compound & space group & system & functional & result \\
\hline
TaRhNiZn & I-4m2 & Ti substituting for Ta, 1 in 8 & HSE06 & ΔE$_{sub}$ -0.77 eV \\
Na$_{2}$MgAlF$_{7}$ & #74 & neutral missing Na atom (V$_{Na}$) (4-fold site), 44-atom cell, from the pure elements & r2SCAN & formation energy E$_{f}$ 7.15 eV \\